Crystal; Symmetry; Case; Theory; Remark; Result
InGaZnO4; P2/m; Al on Ga's site next to interstitial H, Ga and Zn ordered in rows, charge +1, atom: Zn with 5 O at 1.93 to 2.25 Å, 2.2 Å from the defect; HSE06 ΔSCF on r2SCAN geometries; such values missed their lab check, which had only other elements; E_B(Zn 2p) − E_B(Zn 2p, perfect crystal) 0.72 eV
In-Ga-Zn oxide (amorphous, 1:1:2 metal atomic ratio); -; "Zn atom (neighbours O at 1.93, 1.96, 2.00 and 2.02 Å; nearest metal Zn at 2.92 Å; 3.73 Å from the defect) at interstitial H (charge +1; as a hydroxyl; nearest metals Zn at 2.2 Å, Zn at 2.4 Å, Zn at 2.5 Å, Ga at 2.5 Å and In at 2.7 Å)"; HSE06 ΔSCF on r2SCAN geometries; "not checked against measurements; a learned potential made the glass; without the cell's charged background, about 0.2 eV higher per unit of positive charge"; XPS chemical shift ΔE_b of the Zn 2p level relative to its mean in the defect-free film 0.56 eV